Computed values

r²SCAN predicts that the RbMgCrBr6(11-20) surface (space group P312) (6.6 Å thick layer) has a calculated band gap of 1.36 eV.

v2-sregTM gives MgSnP (space group P4/nmm) a calculated band gap of 0.00 eV.

HSE predicts that the K2CdCl4(100) surface (space group C2/m) (22.9 Å thick layer) has a calculated band gap of 5.00 eV.

DD-r2SCANH gives H4NF (space group P-43m) a calculated band gap of 11.52 eV.